According to r2SCAN+rVV10, monoclinic Hf0.5Zr0.5O2 (P21/c) (in-plane lattice fixed to the polar phase's (011) plane at -1% biaxial strain, most stable orientation of this phase, one Hf16Zr16O64 special quasirandom structure) has an average Z*_Born(Hf) of 5.22 e, an average Z*_Born(Zr) of 5.28 e and an average Z*_Born(O) of -2.62 e.

At the RPBE on r2SCAN+rVV10 geometries level, one Mg atom on defect-free freestanding single-layer GaSe (remark: the same calculation in r2SCAN+rVV10 missed its lab check) shows a depth of the deepest binding site below the free-atom energy (positive if bound) of -0.13 eV and an energy of the transition state for crossing the sheet, with the free atom as zero of 1.85 eV.

At the PBEsol level, the band of the O-H stretch of hydrogen-bonded OH bonded to Si (the lower in wavenumber of 2 such; one mode per cell) at the reacting site after the step O-SiH2I* + H2O → O-SiH2(OH)* + HI (earlier: SiH2I2 binds at O-H and loses I as HI) on alpha-cristobalite SiO2 (101) surface carrying 4.9 × 10¹⁴ single silanols/cm² (cell covering 1.6 square nanometres) (remark: such values missed their lab check in r2SCAN+rVV10; the product may have lower forms) shows a harmonic wavenumber of 3161 cm-1.

According to HSE06 + Boltzmann transport with a constant mean free path, FeSi-type AlPd (structure optimized with r2SCAN) (remark: the same calculation in r2SCAN missed its lab check) has a n_H(295 K) from the magnitude of the mean Hall coefficient of 0.866 ×10²² cm⁻³ and a Hall mobility per nanometre of carrier mean free path (T = 295 K) of 3.96 cm²/Vs.

According to r2SCAN, the (20-23) twin boundary of MoP with the WC structure (remark: not checked against measurements) has a grain boundary energy per unit area of 1.232 J/m² and an interfacial excess volume per unit area of 0.20 Å.

According to r2SCAN-D4//ωB97X-D3(BJ), the gas-phase dissociative ionization e⁻ + IrCp(C2H4)2 → IrCp(C2H4)⁺ + C2H4 + 2 e⁻ (remark: not checked against measurements) has a thermodynamic threshold (T = 0 K) of 9.00 eV.

According to ωB97M-V/C-PCM//B3LYP-D4 with no outer waters, C3H6NO3⁻ binding to [Cu(H2O)4]⁺ in water to give [Cu(C3H6NO3)(H2O)2] with release of 2 H2O (ligand, in any protonation state: L-serinate) (remark: the same calculation in ωB97M-V/SMD missed its lab check; a structure keeps a stray imaginary mode) has a log K for binding at 25 °C of 10.4.

At the ωB97M-V/SMD//B3LYP-D4 level, the aqueous cleavage of the Si-N bond of Si(NHSiH3)3-NH2 (a cluster model of silicon nitride) by water (3 further explicit waters, in pure water, associative path) (remark: this method missed its lab check) shows a free energy of the pre-reaction complex with respect to the isolated reactants at 25 °C of 17.7 kJ mol⁻¹, a relative Gibbs energy of TS1 (Si-O formation, 25 °C, separated reactants taken as zero) of 89.0 kJ mol⁻¹, a relative Gibbs energy of the intermediate adduct (25 °C, separated reactants taken as zero) of 3.1 kJ mol⁻¹ and a ΔG_PC relative to isolated reactants (T = 25 °C) of -32.3 kJ mol⁻¹.

At the r2SCAN-D4//ωB97X-D3(BJ) level, gaseous MnI(CO)4 (name: tetracarbonyliodomanganese) (remark: not checked against measurements; the double hybrid and the other functionals disagree) shows an ionization energy without geometry relaxation of 8.60 eV.

According to HSE06, a divacancy (V2) (V_Si–V_Si) in elemental silicon (ground-state structure at each charge state q) (remark: the spin is unsure; a charge isn't stable at this strain) has a ΔE_f at -2% biaxial strain in the (001) plane, lowest-energy defect orientation, q = -1, E_F = E_VBM of -873 meV.

At the HSE06 on r2SCAN+rVV10 geometries level, anatase TiO2 with 1 Be for Ti and 1 interstitial Be in 8 formula units (lowest arrangement found, stress-free, space group P1) (remark: not checked against measurements) shows a calculated bandgap of 3.50 eV.

According to r2SCAN, the polar Pca2₁ phase of ZrO2 with 6.25 cat.% La and 6.25 cat.% Nb (zero pressure, single Zr28La2Nb2O64 SQS realization, uniform (no nucleation or domain walls) switching through the tetragonal phase) (remark: not checked against measurements; probably an upper bound) has a ferroelectric switching energy barrier of 21.7 meV per formula unit.